DFT results

* Ru/Ge(110) stack: r²SCAN with HSE06 band edges electron Schottky barrier 0.383 eV, hole Schottky barrier 0.270 eV; vs experiment: Ru on Ge: Schottky barrier for electrons = 0.38 eV (300 K, n-type)
* Ba0.5Pb0.5SnO3/YInO3 on YInO3(001): a dielectric-dependent hybrid with spin–orbit coupling Ev(Ba0.5Pb0.5SnO3) - Ev(YInO3) -0.0476 eV, calculated Eg(Ba0.5Pb0.5SnO3) 3.14 eV, calculated Eg(YInO3) 4.80 eV
* hexagonal Ti2GaC(0001) grown on cubic BN(100), coincidence cell 2: r²SCAN+rVV10 shortest interatomic distance across the interface 1.94 angstrom, interface dipole Δ -2.03 eV
* Au3 La1 Y2 [P2_1/m, monoclinic]: r2SCAN elastic shear modulus 20 GPa, Young's modulus 55 GPa
* In0.6875Al0.3125As0.75P0.25/InP on InP(001): HSE06 with spin–orbit coupling Ec(InP) - Ec(In0.6875Al0.3125As0.75P0.25) -0.0705 eV, Ev(In0.6875Al0.3125As0.75P0.25) - Ev(InP) 0.219 eV, calculated Eg(In0.6875Al0.3125As0.75P0.25) 1.24 eV, calculated Eg(InP) 1.38 eV
* Ti3V2Ge3 [P63/mcm], (10-12) surface: PBEsol E_vac − EF 4.3 eV
* 1L-ZnPS3/1L-MoSeTe: r²SCAN+rVV10 with HSE06 band edges Ec(ZnPS3) - Ec(MoSeTe) 0.0218 eV
* rhombohedral SrCN2(01-12) grown on cubic LaAlO3(110): r²SCAN+rVV10 work of separation W_sep 1.62 J/m^2, shortest interatomic distance across the interface 2.07 angstrom, interface dipole Δ -1.76 eV
* cubic YB6(110) grown on cubic PbTe(110): r²SCAN+rVV10 (remark: this method failed a lab check: work of separation) work of separation W_sep 1.15 J/m^2
* rhombohedral NaYS2(0001)/rhombohedral Al2O3(0001) heterojunction: r²SCAN+rVV10 with HSE06 band edges Ev(NaYS2) - Ev(Al2O3) 1.10 eV, Ec(NaYS2) - Ec(Al2O3) -3.92 eV
* 1L-ZrSe2/1L-WSeTe: r²SCAN+rVV10 (remark: unreliable, as it has next to no gap) binding energy Eb 16.2 meV/Å^2, d_interlayer 3.65 angstrom, interface dipole Δ 0.448 eV
* CH on MoSe2: r²SCAN+rVV10 with HSE06 band edges (remark: this method failed a lab check: barrier for holes) Ev(MoSe2) - Ev(CH) -0.214 eV
* cubic SrS(100) grown on cubic CdSe(100): r²SCAN+rVV10 work of separation W_sep 0.714 J/m^2, shortest interatomic distance across the interface 2.61 angstrom, interface dipole Δ -1.32 eV
* Ni3Zn on amorphous Al2O3: r²SCAN with HSE06 band edges (remark: a learned potential made the glass; doubtful) hole Schottky barrier 4.06 eV
* orthorhombic Li2PdO2(001) grown on rhombohedral Bi2GeTe4(0001): r²SCAN+rVV10 work of separation W_sep 0.341 J/m^2, shortest interatomic distance across the interface 2.92 angstrom, interface dipole Δ -0.369 eV
* α-Al(100) grown on orthorhombic GeS(100): r²SCAN+rVV10 shortest interatomic distance across the interface 2.80 angstrom, interface dipole Δ 0.136 eV
* ZnSTe (Te content 87.5%)/Hg0.4375Cd0.4375Mg0.125S0.6875Se0.125Te0.1875 on InP(001): HSE06 with spin–orbit coupling Ec(Hg0.4375Cd0.4375Mg0.125S0.6875Se0.125Te0.1875) - Ec(ZnS0.125Te0.875) -1.60 eV, Ev(ZnS0.125Te0.875) - Ev(Hg0.4375Cd0.4375Mg0.125S0.6875Se0.125Te0.1875) 0.464 eV, calculated Eg(ZnS0.125Te0.875) 1.95 eV, calculated Eg(Hg0.4375Cd0.4375Mg0.125S0.6875Se0.125Te0.1875) 0.812 eV
* Cu(111)–monolayer GaS interface: r²SCAN+rVV10 with HSE06 band edges (remark: this method failed a lab check: a barrier's change between two contacts, against spectra) electron Schottky barrier 0.554 eV, hole Schottky barrier 2.72 eV
* B2 MnNi [Pm-3m], (210) surface: r2SCAN E_surf 2.2 J/m^2
* Ti(0001) on Hf-ended SrHfO3(010) (orthorhombic perovskite structure): r²SCAN+rVV10 with HSE06 band edges electron Schottky barrier 1.64 eV
* Cmcm Y3Ge4(001) on Fd-3m TiW(110) [bcc (110)]: r²SCAN+rVV10 work of separation W_sep 2.96 J/m^2, shortest interatomic distance across the interface 2.44 angstrom, contact potential difference Φ(Y3Ge4) − Φ(TiW) -0.228 eV
* cubic Mo3Si(100)/rhombohedral CaMgC2O6(10-14) interface: r²SCAN+rVV10 with HSE06 band edges (remark: this method failed a lab check: a barrier's change between two metals on one substrate) electron Schottky barrier 2.69 eV, hole Schottky barrier 4.50 eV
* Al5 Ni2 Zr1 [I4/mmm, tetragonal], (114)-oriented surface, NSP calculation: r2SCAN E_surf 1.8 J/m^2
* film of Au(111) on TiO2(001) (brookite type): r²SCAN+rVV10 vertical distance across the interface 2.28 angstrom